Calculated properties

According to LC-ωPBE-D3(BJ)/SMD//B3LYP-D4, the aqueous cleavage of the Si-N bond of Si(SiH3)(NH2)2-NHSiH3 (a cluster model of silicon-rich nitride) by water (extra explicit H2O: 3, medium: pure water, mechanism: associative) (remark: this method missed its lab check; in ωB97M-V/SMD it lies below a neighboring minimum, so is no barrier from that side) has a G_rel of the 3rd TS (H transfer, T = 25 °C, zero at separated reactants) of 21.8 kJ/mol.
According to PBE0-D3(BJ)/SMD//B3LYP-D4, the aqueous cleavage of the Ti-N bond of Ti(OH)3-NHTi(OH)3 (a cluster model of the oxidised surface of a nitride of Ti) by NH2OH (by its O) (with 3 extra explicit water molecules and 1 M etchant, route where the new group first attaches to the metal) (remark: this method missed its lab check; no saddle was found, so a constrained structure stands in for it; includes the metal's uptake of water; the metal may hold too few waters; forms with a further bridge, which can be much lower, were left out) has a free energy at 25 °C of the third activated complex (cleavage of the Ti-N bond) with the separated reactants taken as zero of -3.8 kJ/mol.
At the ωB97M-V/SMD//B3LYP-D4 level, the aqueous cleavage of the Si-O bond of Si(OSiH3)2(OH)-OH (a cluster model of SiO2) by HF2⁻ (3 further explicit waters, etchant at 1 mol/L, associative path) (remark: this method missed its lab check; in ωB97M-V/SMD it lies below a neighboring minimum, so is no barrier from that side) shows a free energy at 25 °C of the third activated complex (cleavage of the Si-O bond) with the separated reactants taken as zero of 26.6 kJ/mol.
According to r2SCAN-D4/SMD//B3LYP-D4, Si–Si bond breaking by F⁻ attack on Si(OH)₂F-SiH₃ in water (cluster model for Si) (3 additional explicit H₂O, etchant at 1 mol L⁻¹, associative reaction path) (remark: this method missed its lab check; in ωB97M-V/SMD it lies below a neighboring minimum, so is no barrier from that side) has a G_rel of the 3rd TS (H transfer, T = 25 °C, zero at separated reactants) of 12.9 kJ/mol.
According to ωB97M-V/SMD//B3LYP-D4, the aqueous cleavage of the Si-Si bond of SiH2(OH)-SiH2PH2 (a cluster model of phosphorus-doped silicon) by HF2⁻ (3 additional explicit H₂O, etchant at 1 mol L⁻¹, associative reaction path) (remark: this method missed its lab check; in ωB97M-V/SMD it lies below a neighboring minimum, so is no barrier from that side) has a TS3 Gibbs energy vs. free reactants (3 H transfers, 25 °C) of 48.5 kJ/mol.
At the r2SCAN-D4/SMD//B3LYP-D4 level, the wet chemical oxidation of the Si-Si bond in silicon (cluster model SiHF₂-SiH₃) by aqueous HO₂⁻ (stepwise oxidation mechanism, 3 additional explicit waters, etchant concentration 1 mol/L) (remark: this method missed its lab check; the vibrations don't confirm a saddle) shows a Gibbs energy of the third transition state relative to the separated reactants (Si-O forms and Si-O breaks, 25 °C) of 14.1 kJ/mol.
According to PBE0-D3(BJ)/SMD//B3LYP-D4, Si nitride Si-N bond cleavage by F⁻ (Si(OH)₃-N(SiH₃)₂ cluster, water as solvent) (3 additional explicit H₂O, etchant at 1 mol L⁻¹, associative reaction path) (remark: this method missed its lab check; in ωB97M-V/SMD it lies below a neighboring minimum, so is no barrier from that side) has a free energy of the third transition state (Si-N bond breaking with hydrogen transfer) with respect to the isolated reactants at 25 °C of 78.7 kJ/mol.
According to LC-ωPBE-D3(BJ)/SMD//B3LYP-D4, the aqueous cleavage of the B-N bond of B(OH)2-NHBH2 (a cluster model of boron nitride) by acid hydrolysis with H3O⁺ (3 additional explicit H₂O, etchant at 1 mol L⁻¹, associative reaction path) (remark: this method missed its lab check; in ωB97M-V/SMD it lies below a neighboring minimum, so is no barrier from that side; probably too high, as the hydronium must stay beside the bond) has a free energy of the third transition state (B-N bond breaking with hydrogen transfer) with respect to the isolated reactants at 25 °C of 68.6 kJ/mol.